DFT results

With HSE06, we obtain for Tl2PdBr2Cl2 (Cmmm) a theoretical electronic band gap of 1.59 eV. With HSE06, we obtain for GaGe2Sb (I-42d) a theoretical electronic band gap of 0.41 eV. Calculations on C24H26N2O2Si2 (P-1) with r2SCAN+rVV10 yield a theoretical electronic band gap of 2.52 eV. With r²SCAN, we obtain for NbVRh2 intermetallic (P4/mmm) a theoretical electronic band gap of 0.00 eV.